interstitial H in a non-crystalline In-Ga-Mg mixed oxide (In:Ga:Mg = 1:1:1 by moles of metal), mean over samples by HSE06 (remark: a learned potential made the glass; the activation energy is too high, to judge by measurements on In-Ga-Zn oxides) → long-range migration barrier from the lowest-energy site, charge state +1 1.48 eV